FrUSe2 (P6_3/mmc); r2SCAN+rVV10; modulus of the U atomic spin moment with SO coupling: 2.51 μB; net spin moment with SOC: 2.89 μB per formula unit
MgPtAsO6 (P-31c); r²SCAN; modulus of the Pt atomic spin moment with SO coupling: 0.18 μB; net spin moment with SOC: 0.85 μB per formula unit
FeAlIrO6 (P-31c); r2SCAN+U; modulus of the Fe atomic spin moment with SO coupling: 3.99 μB; modulus of the Ir atomic spin moment with SO coupling: 0.94 μB; net spin moment with SOC: 2.24 μB per formula unit
SrAg2IrCl8 (P2/m); r2SCAN+rVV10; modulus of the Ir atomic spin moment with SO coupling: 0.20 μB
FeCoPt2 (Pmm2); r²SCAN; modulus of the Fe atomic spin moment with SO coupling: 3.31 μB; modulus of the Co atomic spin moment with SO coupling: 2.17 μB; modulus of the Pt atomic spin moment with SO coupling: 0.42 μB; net spin moment with SOC: 6.02 μB per formula unit
CrNi14Ir (Amm2); r²SCAN; modulus of the Cr atomic spin moment with SO coupling: 2.39 μB; modulus of the Ir atomic spin moment with SO coupling: 0.21 μB; net spin moment with SOC: 12.62 μB per formula unit
NpSnF6 (Fm-3m); r²SCAN; modulus of the Np atomic spin moment with SO coupling: 2.47 μB
K2PbMnI6 (R-3); r2SCAN+U+rVV10; modulus of the Mn atomic spin moment with SO coupling: 4.62 μB
BiCuIrO5 (Cc); r²SCAN; modulus of the Cu atomic spin moment with SO coupling: 0.47 μB; modulus of the Ir atomic spin moment with SO coupling: 0.28 μB
InCrSnCl6 (P312); r2SCAN+U+rVV10; modulus of the Cr atomic spin moment with SO coupling: 2.76 μB
Pu2C2I (C2/c); r²SCAN; modulus of the Pu atomic spin moment with SO coupling: 4.11 μB
Rb2HgPdF6 (Fm-3m); r²SCAN; modulus of the Pd atomic spin moment with SO coupling: 1.31 μB
MoSb4O12 (I4/mmm); r2SCAN+U; modulus of the Mo atomic spin moment with SO coupling: 1.33 μB
CoPt2 (I4_1/amd); r²SCAN; modulus of the Co atomic spin moment with SO coupling: 2.27 μB; modulus of the Pt atomic spin moment with SO coupling: 0.35 μB; net spin moment with SOC: 2.84 μB per formula unit
K3SbCl7 (Cm); r2SCAN+rVV10; modulus of the Sb atomic spin moment with SO coupling: 0.18 μB
CsNpVBr6 (P312); r2SCAN+U+rVV10; modulus of the Np atomic spin moment with SO coupling: 3.63 μB; modulus of the V atomic spin moment with SO coupling: 2.59 μB
MnSn2TeO8 (Cmmm); r2SCAN+U; modulus of the Mn atomic spin moment with SO coupling: 4.08 μB
Sc6MnBi2 (P-62m); r²SCAN; modulus of the Sc atomic spin moment with SO coupling: 0.45 μB; modulus of the Mn atomic spin moment with SO coupling: 3.50 μB; net spin moment with SOC: 1.19 μB per formula unit
Ca2NiIr (R3m); r2SCAN+rVV10; modulus of the Ni atomic spin moment with SO coupling: 0.22 μB
NaLiReF6 (P-31c); r²SCAN; modulus of the Re atomic spin moment with SO coupling: 1.45 μB; net spin moment with SOC: 2.94 μB per formula unit
Sr6NiAu2 (R-3); r²SCAN; modulus of the Ni atomic spin moment with SO coupling: 0.18 μB; net spin moment with SOC: 0.10 μB per formula unit
AcMgPuO6 (P312); r2SCAN+U; modulus of the Pu atomic spin moment with SO coupling: 1.14 μB; net spin moment with SOC: 0.97 μB per formula unit
La3CoIn3Sn2 (P-62m); r²SCAN; modulus of the Co atomic spin moment with SO coupling: 1.54 μB
CsGdTeS (P-6m2); r2SCAN+rVV10; modulus of the Gd atomic spin moment with SO coupling: 6.96 μB
Ac6NpO12 (R-3); r2SCAN+U; modulus of the Np atomic spin moment with SO coupling: 1.00 μB; net spin moment with SOC: 0.94 μB per formula unit
Ba2MnPuSe5 (Cmc21); r2SCAN+rVV10; modulus of the Mn atomic spin moment with SO coupling: 4.11 μB; modulus of the Pu atomic spin moment with SO coupling: 4.18 μB; net spin moment with SOC: 8.86 μB per formula unit
VS4At (P-1); r2SCAN+rVV10; modulus of the V atomic spin moment with SO coupling: 0.93 μB
Tl2TcI4Cl2 (C2/m); r2SCAN+rVV10; modulus of the Tc atomic spin moment with SO coupling: 2.01 μB
HfZrCo (Ima2); r²SCAN; modulus of the Co atomic spin moment with SO coupling: 0.79 μB
Ti5NiSn2 (Pm); r²SCAN; modulus of the Ni atomic spin moment with SO coupling: 0.28 μB
Cs2Ac2USe6 (C2/m); r2SCAN+rVV10; modulus of the U atomic spin moment with SO coupling: 1.86 μB; net spin moment with SOC: 1.89 μB per formula unit
Rb6MnTe4 (P6_3mc); r2SCAN+rVV10; modulus of the Mn atomic spin moment with SO coupling: 4.42 μB